{"compound": "Ag2S2Se2SiZn", "space_group": "C2, No. 5", "method": "DFT (LDA)", "hole mass (harmonic mean over directions) [m_e]": 0.992}
{"compound": "CdTi8Zn", "space_group": "Cmmm, No. 65", "method": "optPBE-vdW", "density of states within about 0.4 eV of the Fermi level [states/eV per atom]": 1.268, "energy of mixing from Ti4Zn and Ti4Cd in the I4/mmm structure [meV/atom]": 13.57}
{"compound": "TaTiW2", "space_group": "F-43m, No. 216", "method": "BEEF-vdW", "remark": "without LO-TO splitting", "top optical phonon [cm⁻¹]": 260}
{"compound": "FeGaRhZr", "space_group": "F-43m, No. 216", "system": "-0.75% (001) biaxial strain", "method": "BLYP", "volume [Å³ per atom]": 15}